Computed values

C8H20I4N2O2Pb (space group #15) by r2SCAN+rVV10 → main component V_zz of the EFG tensor at O -19.0 ×10²¹ V/m², electric field gradient asymmetry η at the oxygen nucleus 0.85, magnitude of C_Q(O) 11.8 MHz, highest pure quadrupole resonance frequency of oxygen 3.18 MHz
Sn2AgSr (space group #63) by DFT (r2SCAN) → main component V_zz of the EFG tensor at Sr 1.38 ×10²¹ V/m², electric field gradient asymmetry η at the strontium nucleus 0.15, magnitude of C_Q(Sr) 10.2 MHz, highest pure quadrupole resonance frequency of strontium 1.70 MHz, main component V_zz of the EFG tensor at Ag 2.63 ×10²¹ V/m², electric field gradient asymmetry η at the silver nucleus 0.17
PdRhLaSb2 (space group #129) by DFT (r2SCAN) → main component V_zz of the EFG tensor at Pd -1.68 ×10²¹ V/m², electric field gradient asymmetry η at the palladium nucleus 0.00, magnitude of C_Q(Pd) 26.8 MHz, highest pure quadrupole resonance frequency of palladium 8.03 MHz
Al3Ag6La2 (space group #189) by DFT (r2SCAN) → main component V_zz of the EFG tensor at La -1.57 ×10²¹ V/m², electric field gradient asymmetry η at the lanthanum nucleus 0.00, magnitude of C_Q(La) 7.84 MHz, highest pure quadrupole resonance frequency of lanthanum 1.68 MHz, main component V_zz of the EFG tensor at Al -0.56 ×10²¹ V/m², electric field gradient asymmetry η at the aluminum nucleus 0.18
K2MoO6Se (space group #14) by DFT (r2SCAN) → main component V_zz of the EFG tensor at Mo 9.64 ×10²¹ V/m², electric field gradient asymmetry η at the molybdenum nucleus 0.52, magnitude of C_Q(Mo) 5.13 MHz, highest pure quadrupole resonance frequency of molybdenum 1.47 MHz, main component V_zz of the EFG tensor at Se -36.3 ×10²¹ V/m², electric field gradient asymmetry η at the selenium nucleus 0.27
C7H11NO8Sr (space group #2) by r2SCAN+rVV10 → main component V_zz of the EFG tensor at Sr -2.34 ×10²¹ V/m², electric field gradient asymmetry η at the strontium nucleus 0.77, magnitude of C_Q(Sr) 17.3 MHz, highest pure quadrupole resonance frequency of strontium 2.73 MHz, main component V_zz of the EFG tensor at N -8.52 ×10²¹ V/m², electric field gradient asymmetry η at the nitrogen nucleus 0.23
Al4Fe2HfSc (space group #6) by DFT (r2SCAN) → main component V_zz of the EFG tensor at Sc -2.40 ×10²¹ V/m², electric field gradient asymmetry η at the scandium nucleus 0.08, magnitude of C_Q(Sc) 12.8 MHz, highest pure quadrupole resonance frequency of scandium 2.73 MHz, main component V_zz of the EFG tensor at Hf -17.9 ×10²¹ V/m², electric field gradient asymmetry η at the hafnium nucleus 0.02
AlGa2Zn6 (space group #2) by DFT (r2SCAN) → main component V_zz of the EFG tensor at Ga -4.44 ×10²¹ V/m², electric field gradient asymmetry η at the gallium nucleus 0.44, magnitude of C_Q(Ga) 18.4 MHz, highest pure quadrupole resonance frequency of gallium 9.46 MHz, main component V_zz of the EFG tensor at Al 0.82 ×10²¹ V/m², electric field gradient asymmetry η at the aluminum nucleus 0.94
Ca2Mg3Pd2 (space group C2/m) by DFT (r2SCAN) → main component V_zz of the EFG tensor at Ca -2.02 ×10²¹ V/m², electric field gradient asymmetry η at the calcium nucleus 0.52, magnitude of C_Q(Ca) 1.99 MHz, highest pure quadrupole resonance frequency of calcium 0.414 MHz, main component V_zz of the EFG tensor at Pd -5.16 ×10²¹ V/m², electric field gradient asymmetry η at the palladium nucleus 0.73
Zr3Pd3Zn2 (space group P63/mcm) by DFT (r2SCAN) → main component V_zz of the EFG tensor at Zr -2.97 ×10²¹ V/m², electric field gradient asymmetry η at the zirconium nucleus 0.87, magnitude of C_Q(Zr) 12.6 MHz, highest pure quadrupole resonance frequency of zirconium 3.42 MHz, main component V_zz of the EFG tensor at Pd 2.45 ×10²¹ V/m², electric field gradient asymmetry η at the palladium nucleus 0.75
NbCoTlSe3 (space group #11) by DFT (r2SCAN) → main component V_zz of the EFG tensor at Tl 9.97 ×10²¹ V/m², electric field gradient asymmetry η at the thallium nucleus 0.80, main component V_zz of the EFG tensor at Co 5.01 ×10²¹ V/m², electric field gradient asymmetry η at the cobalt nucleus 0.86, magnitude of C_Q(Co) 50.9 MHz, highest pure quadrupole resonance frequency of cobalt 10.0 MHz
Ca3SbP (space group #12) by r2SCAN+rVV10 → main component V_zz of the EFG tensor at Sb 3.13 ×10²¹ V/m², electric field gradient asymmetry η at the antimony nucleus 0.54, magnitude of C_Q(Sb) 41.1 MHz, highest pure quadrupole resonance frequency of antimony 11.7 MHz, main component V_zz of the EFG tensor at P 1.67 ×10²¹ V/m², electric field gradient asymmetry η at the phosphorus nucleus 0.47